Computed values

Q: What does a dielectric-dependent hybrid + SOC give for LaInO3/BaSnO3 on PrScO3(001)?
A: The hole barrier from the first layer into the second is 0.858 eV, the calculated first layer's gap is 4.90 eV and the calculated second layer's gap is 3.55 eV.

Task: estimate the r2SCAN+rVV10 with HSE06 band edges result for a cubic ThN(100) contact on tetragonal BaHfN2(001) (remark: this method failed a lab check: a barrier's change between two metals on one substrate).
Answer: electron barrier 0.182 eV and hole barrier 1.96 eV

Q: What does r2SCAN+rVV10 give for a hexagonal C(0001)/orthorhombic BaCO3(100) stack (remark: this method failed a lab check: work of separation)?
A: The work of separation is 0.341 J/m².

Q: What does r2SCAN+rVV10 give for a cubic LaCd(111)/trigonal CaMg2Bi2(0001) stack?
A: The shortest distance across is 2.90 Å and the interface dipole is -0.657 eV.